Calculated properties

dissociative electron attachment to gas-phase BCl3(OH2) producing BCl3⁻ and H2O / CCSD(T)//ωB97X-D3(BJ) (remark: not checked against measurements) / thermochemical threshold energy at 0 K: -0.31 eV
dissociative electron capture by gaseous SnFCl3 to give SnCl3⁻ and atomic fluorine / CCSD(T)//ωB97X-D3(BJ) (remark: not checked against measurements) / thermochemical threshold energy at 0 K: 0.58 eV
gas-phase dissociative ionization e⁻ + ZrCl3(SMe) → ZrCl2(SMe)⁺ + Cl + 2 e⁻ / CCSD(T)//ωB97X-D3(BJ) (remark: not checked against measurements) / thermochemical threshold energy at 0 K: 12.23 eV
dissociative electron capture by gaseous HfFCl3 to give HfFCl2⁻ and atomic chlorine / PBE0-D3(BJ)//ωB97X-D3(BJ) (remark: not checked against measurements) / thermochemical threshold energy at 0 K: 3.99 eV
the gas-phase dissociative ionization e⁻ + GeMe3(OH) → GeMe3⁺ + OH + 2 e⁻ / B2GP-PLYP-D3(BJ)//ωB97X-D3(BJ) (remark: not checked against measurements) / thermochemical threshold energy at 0 K: 10.82 eV
gas-phase electron-impact dissociative ionization e + CHF2I → CF2I⁺ + H + 2e / PBE0-D3(BJ)//ωB97X-D3(BJ) / thermochemical threshold energy at 0 K: 12.14 eV
the gas-phase dissociative ionization e⁻ + AlMe(OH2) → Al(OH2) + CH3⁺ + 2 e⁻ / B2GP-PLYP-D3(BJ)//ωB97X-D3(BJ) (remark: not checked against measurements; a structure keeps a stray imaginary mode) / thermochemical threshold energy at 0 K: 12.70 eV
the gas-phase dissociative electron attachment e⁻ + AlH2(OMe) → AlH(OMe)⁻ + H / r2SCAN-D4//ωB97X-D3(BJ) (remark: not checked against measurements) / thermochemical threshold energy at 0 K: 2.42 eV
the gas-phase dissociative electron attachment e⁻ + WH2Cl → WH2 + Cl⁻ / B2GP-PLYP-D3(BJ)//ωB97X-D3(BJ) (remark: not checked against measurements) / thermochemical threshold energy at 0 K: 1.02 eV
gas-phase dissociative electron attachment e⁻ + ZnCpEt → ZnCp⁻ + C2H5 / r2SCAN-D4//ωB97X-D3(BJ) (remark: not checked against measurements) / thermochemical threshold energy at 0 K: 0.86 eV
gas-phase dissociative ionization e⁻ + Zr(MeCp) → Zr + MeCp⁺ + 2 e⁻ / ωB97M-V//ωB97X-D3(BJ) (remark: not checked against measurements; a ground state's spin is unsure; an atom's spin-orbit lowering may be too small) / thermochemical threshold energy at 0 K: 11.88 eV
gas-phase ion-pair formation e⁻ + AlMe2I → AlMe2⁺ + I⁻ + e⁻ / CCSD(T)//ωB97X-D3(BJ) (remark: not checked against measurements) / thermochemical threshold energy at 0 K: 6.97 eV
gas-phase dissociative electron attachment e⁻ + TiCpMe3 → TiMe3⁻ + Cp / B2GP-PLYP-D3(BJ)//ωB97X-D3(BJ) (remark: not checked against measurements; a ground state's spin is unsure) / thermochemical threshold energy at 0 K: 3.58 eV
gas-phase electron-impact dissociative ionization e + PFCl2 → PFCl⁺ + Cl + 2e / CCSD(T)//ωB97X-D3(BJ) (remark: not checked against measurements) / thermochemical threshold energy at 0 K: 12.11 eV
the gas-phase dissociative ionization e⁻ + GeMeCl → GeCl⁺ + CH3 + 2 e⁻ / PBE0-D3(BJ)//ωB97X-D3(BJ) (remark: not checked against measurements) / thermochemical threshold energy at 0 K: 10.08 eV
dissociative electron attachment to gas-phase TiCl2Br yielding Cl⁻ and TiClBr / PBE0-D3(BJ)//ωB97X-D3(BJ) (remark: not checked against measurements) / thermochemical threshold energy at 0 K: 0.92 eV
the gas-phase ion-pair formation e⁻ + GeH3(NMe2) → GeH2(NMe2)⁺ + H⁻ + e⁻ / ωB97M-V//ωB97X-D3(BJ) (remark: not checked against measurements) / thermochemical threshold energy at 0 K: 9.02 eV
reaction HfClBr2(g) + e⁻ → HfBr2⁺(g) + Cl⁻(g) + e⁻ / ωB97M-V//ωB97X-D3(BJ) (remark: not checked against measurements) / thermochemical threshold energy at 0 K: 9.03 eV
gas-phase dissociative electron attachment e⁻ + BCl2(OMe) → BCl2 + OCH3⁻ / B2GP-PLYP-D3(BJ)//ωB97X-D3(BJ) (remark: not checked against measurements) / thermochemical threshold energy at 0 K: 4.30 eV
electron-induced loss of a singly charged chlorine cation from gas-phase TiClI leaving neutral TiI and 2 free electrons / ωB97M-V//ωB97X-D3(BJ) (remark: not checked against measurements) / thermochemical threshold energy at 0 K: 17.99 eV
dissociative electron capture by gaseous BH(NH2)2 to give B(NH2)2⁻ and atomic hydrogen / r2SCAN-D4//ωB97X-D3(BJ) (remark: not checked against measurements) / thermochemical threshold energy at 0 K: 4.46 eV
BBr2⁻ production from B2Br4 by gas-phase dissociative attachment (neutral fragment BBr2), parent molecule: diboron tetrabromide / r2SCAN-D4//ωB97X-D3(BJ) (remark: not checked against measurements) / thermochemical threshold energy at 0 K: 2.58 eV
the gas-phase ion-pair formation e⁻ + SnH3Cl → SnH2Cl⁺ + H⁻ + e⁻ / r2SCAN-D4//ωB97X-D3(BJ) (remark: not checked against measurements) / thermochemical threshold energy at 0 K: 10.29 eV
the gas-phase dissociative electron attachment e⁻ + BiS → Bi + S⁻ / B2GP-PLYP-D3(BJ)//ωB97X-D3(BJ) (remark: not checked against measurements) / thermochemical threshold energy at 0 K: 1.26 eV